DFT results

compound; space group; theory; result
AgNPtSr₂; #123; DFT (r2SCAN); "mean Bader basin volume (Sr) 19.1 Å³; mean Bader basin volume (Pt) 27.9 Å³; mean Bader basin volume (Ag) 34.0 Å³; mean Bader basin volume (N) 12.8 Å³"
bismuth magnesium titanate (Bi₂MgTiO₆); #14; DFT (r2SCAN); "mean Bader basin volume (Bi) 16.5 Å³; mean Bader basin volume (Mg) 4.6 Å³; mean Bader basin volume (Ti) 6.8 Å³; mean Bader basin volume (O) 12.7 Å³"
Ba2Ni7P4; Pmn21; DFT (r2SCAN); "mean Bader basin volume (Ba) 23.7 Å³; mean Bader basin volume (Ni) 12.5 Å³; mean Bader basin volume (P) 17.0 Å³"
AuHfN; #139; DFT (r2SCAN); "mean Bader basin volume (Au) 23.3 Å³; mean Bader basin volume (Hf) 11.7 Å³; mean Bader basin volume (N) 13.6 Å³"